Compound & Symmetry & System & experiment & Theory & Remark & Result \\
\hline
Pt4Se5Te3 & #156 & neutral tellurium-on-platinum antisite defect (site 1 of 4), 36 atoms per supercell, pure elements as reference & - & PBE+D3(BJ) & - & formation energy 1.55 eV \\
LaSi2NbO8(100) surface & #119 & d_slab = 7.0 Å & - & GGA-PBE & - & computed band-gap energy 2.48 eV \\
HgZnO2 & P3m1 & (11-20) surface, 8.3 Å film & - & GGA-PBEsol & - & mean nearest-neighbour (NN) spacing 1.945 Å; slab thickness between the outermost nuclei 7.005 Å; smallest interatomic separation 1.831 Å \\
rh-In2O3(0001) surface & - & d_slab = 4.9 Å & In2O3 (Ia-3): ionisation energy = 8.15 eV & GGA-PBEsol & - & VBM depth below vacuum 5.69 eV \\
Zn3SnMg2S3Se3(10-10) surface & #157 & d_slab = 12.1 Å & - & GGA-PBE & - & mean nearest-neighbour (NN) spacing 2.435 Å; slab thickness between the outermost nuclei 11.39 Å; smallest interatomic separation 2.295 Å \\
Sc2TiSiO7 & Cm & - & - & GGA-PBEsol & doubtful & directionally averaged hole effective mass (harmonic mean) 4.680 m_e \\
BiSb3Te5Se & - & 2D form & - & PBEsol+D3(BJ) & doubtful: it includes the strain energy of another functional's geometry & alloy formation energy referenced to the corresponding BiSb3Te6 and BiSb3Se6 sheets 12.68 meV per atom \\
Fe2Co3 & I4/mmm & - & - & GGA-PBE & - & density of electronic states g(E) within roughly 0.2 eV on either side of the Fermi level 0.690 states/eV per atom; near-EF spin polarization -58.55 %; largest local magnetic moment (spin contribution) 2.721 μ_B \\